Simulation summary

Mo (space group Im-3m), (100) cleavage with F occupying interstitial sites on the fracture plane, Γ_F = 2.52 nm⁻² (1 per 4 primitive 2D cells), cell charge q = 0, cleaved between atomic planes spaced by 1.58 Å | RPBE on rescaled r2SCAN geometries (remark: not checked against measurements; may be of another magnetic state) | E_seg per F atom (bulk → relaxed cleavage surface, negative values weaken cohesion): -6.07 eV | change in relaxed work of separation ΔW_sep/W_sep,0 relative to the pure crystal: -40.5 % | relaxed work of separation W_sep (both surfaces combined): 3.54 J m-2